{"formula": "rhombohedral Zn2Be3Co", "sg": "R-3m", "xc": "r²SCAN", "magnetic moment per atom [Bohr magnetons per atom]": 0.00}
{"formula": "Na3Ti8B18", "sg": "P-6m2", "xc": "r2SCAN+rVV10", "E_compound − E_competing phases [meV per atom]": 45}
{"formula": "KPt7CuHgSi8", "sg": "P1", "xc": "r²SCAN", "computed band gap [eV]": 0.00}
{"formula": "rhombohedral Au2La8CsGe2As5Te2", "sg": "R-3m", "xc": "r2SCAN+rVV10", "surface energy γ of the lowest-energy face in its most stable termination [J/m²]": 0.48, "work function Φ for the most stable facet and termination [eV]": 0.95}
{"formula": "cubic CuAsTe", "sg": "P213", "xc": "r²SCAN", "D_calc [g cm⁻³]": 7.11, "E_compound − E_competing phases [meV per atom]": 136, "energy of cohesion [eV per atom]": 2.94, "N(E_F) [per eV per atom]": 0.54}
{"formula": "zinc metasilicate ilmenite", "xc": "HSE", "computed band gap [eV]": 5.96}
{"formula": "orthorhombic TiGa2O5", "sg": "Pnma", "xc": "r²SCAN", "V/N [Å3/atom]": 11.1}
{"formula": "orthorhombic AgNaF4", "sg": "Cmc21", "case": "(010) surface plane", "xc": "r2SCAN+D3", "remark": "the crystal distorts in a learned potential", "ionization energy (IE) calculated with a semilocal XC functional [eV]": 9.07, "EA (semi-local DFT) [eV]": 7.04}
{"formula": "monoclinic silver(I) oxalate", "sg": "P21/c", "xc": "HSE", "computed band gap [eV]": 4.02}
{"formula": "orthorhombic InCs2AsTe", "sg": "Pmna", "xc": "r2SCAN+rVV10", "area-averaged γ of the equilibrium crystal shape (ECS) [J/m²]": 0.17, "proportion of the equilibrium particle surface occupied by the dominant facet type [%]": 44, "ECS flatness": 1.03, "elongation ratio of the Wulff shape": 3.45, "energy of formation for a particle 5 nanometres in size [eV per atom]": -0.732}
{"formula": "orthorhombic Zn4MgS5", "sg": "Pmn21", "xc": "r²SCAN", "formation energy [eV per atom]": -1.08}
{"formula": "monoclinic Mo2Nb2O11", "sg": "C2/m", "xc": "r2SCAN+rVV10", "V/N [Å3/atom]": 13.1}
{"formula": "tetragonal Cu2Ru4Ta3", "sg": "I4/mmm", "case": "(001) surface plane", "xc": "r²SCAN", "surface energy γ [J/m²]": 1.92}
{"formula": "NaSiBO4", "sg": "P1", "xc": "r²SCAN", "shear modulus [GPa]": 67, "elastic modulus (E) [GPa]": 162}
{"formula": "trigonal Al2Ga7Ir2Co6", "sg": "P-3m1", "xc": "GGA-PBEsol", "V/N [Å3/atom]": 12.7}
{"formula": "monoclinic Sr5O10As2", "sg": "P21", "xc": "HSEsol", "magnetic moment per atom [Bohr magnetons per atom]": 0.00}
{"formula": "triclinic As15Te2S16Br15", "sg": "P1", "case": "(102) surface plane", "xc": "r2SCAN+rVV10", "surface energy γ [J/m²]": 0.14}
{"formula": "orthorhombic Ga2VO8As", "sg": "Amm2", "xc": "r²SCAN", "computed band gap [eV]": 3.31}
{"formula": "hexagonal Mo2Nb3Si3C", "sg": "P63/mcm", "case": "(10-11) surface plane", "xc": "r²SCAN", "surface energy γ [J/m²]": 2.43}
{"formula": "trigonal Sr2Li4SbTe2Br", "sg": "P3m1", "case": "neutral Br vacancy", "xc": "r2SCAN+rVV10", "vacancy-induced Δμ_tot [μB]": 0.00}
{"formula": "MnAl7Nb8O31F", "sg": "Pm", "xc": "r²SCAN", "remark": "the magnetic order is undecided", "magnetic moment per atom [Bohr magnetons per atom]": 0.10}
{"formula": "monoclinic MoPo2O7", "sg": "P21/c", "xc": "r²SCAN", "formation energy [eV per atom]": -1.48}
{"formula": "tetragonal Sn2Zr2Y3Sb", "sg": "I4/mmm", "xc": "r²SCAN", "formation energy [eV per atom]": -0.86}
{"formula": "tetragonal V3As2O9", "sg": "P4bm", "xc": "r2SCAN+U", "remark": "the magnetic order is undecided", "largest site-resolved magnetic moment [μB]": 0.71, "μ_0M_s [T]": 0.06, "energy of the lowest non-ferromagnetic order relative to the ferromagnetic state [meV per magnetic atom]": -5.8}